DFT results

According to r²SCAN+rVV10, tetragonal HgNa4Te2 (space group P4/mmm) has a modulus of rigidity of 15 GPa and a tensile modulus of 37 GPa.

At the r²SCANh level, triclinic Ag8Ga7MnO8S8 (space group P1) shows a heat of formation of -1.02 eV per atom.